Computed values

crystal & system & functional & remark & result \\
\hline
beta-Si3N4 (0001) (clean surface) & surface Si atom (bonded to 3 N, and to F of the adsorbate; 0.4 Å below the adsorbate-free surface's top heavy atom) beside intact adsorbed SF6, θ = 0.67 nm⁻² & r2SCAN ΔSCF on r2SCAN+rVV10 geometries & its lab check passed, but had no case like this; the surface is metastable, as it has a lower form; at best metastable, as a reacted form is lower & Si 2p3/2 core ionization energy (relative to the vacuum level of the surface with no adsorbate, calibrated using one experimental peak) 107.59 eV; Si 2p3/2 binding energy shift relative to the substrate peak 0.78 eV; ΔBE_initial(Si 2p3/2) vs. substrate peak 0.71 eV; final-state (screening) contribution to the Si 2p3/2 binding energy shift from the substrate line 0.07 eV \\
Si(100)-(2×1) with one OH and one H coadsorbed on each dimer in a non-alternating arrangement along the row & Si atom (bonded to 2 Cl, and to O of the surface) of intact adsorbed SiCl2, θ = 0.85 nm⁻² & PBEsol ΔSCF on r2SCAN+rVV10 geometries & its lab check passed, but had no case like this; the surface is metastable, as it has a lower form; at best metastable, as a reacted form is lower & Si 2p3/2 core ionization energy (relative to the vacuum level of the surface with no adsorbate, calibrated using one experimental peak) 106.23 eV; Si 2p3/2 binding energy shift relative to the substrate peak 2.52 eV \\